First-principles data

compound; system; theory; remark; result
Ti(OiPr)4 adsorbed on bare MgO(100); coverage 0.57 per nm², intact; rev-vdW-DF2//r²SCAN+rVV10; not checked against measurements; adsorption energy E_ads (negative = exothermic) -1.97 eV
Ni(dmap)2 adsorbed on Al/Ni-terminated NiAl(110) precovered with 4.9 C2H5 per nm²; 1.64 nm² cell, dmap: 1-dimethylamino-2-propoxide; r²SCAN+rVV10//rev-vdW-DF2; "the same calculation in rev-vdW-DF2 missed its lab check on clean surfaces; it binds differently on the clean surface"; adsorption energy difference from the bare surface (positive if weaker) 1.68 eV